DFT results

Crystal & Space group & Case & Method & Remark & Surface energy σ [J m⁻²] \\
\hline
Ni4ZnAl3 & P4/mmm & (110) surface, 10.1 Å film & AM05 & doubtful: it includes the strain energy of another functional's geometry & 2.08 \\
monoclinic Y$_3$Cu$_2$Zn$_4$(001) slab & C2/m & d$_{slab}$ = 7.6 Å & WC & doubtful: it includes the strain energy of another functional's geometry & 1.31 \\